r2SCAN on r2SCAN+rVV10 geometries gives intact adsorbed SiHMe3 on amorphous HfO2 with 6.7 F per nm² (coverage 0.84 per nm²) (remark: one small patch, and a learned potential made the glass; the surface is metastable, as it has a lower form) a shift of the vacuum level by the adsorbate (relative to the adsorbate-free surface) of -0.63 eV.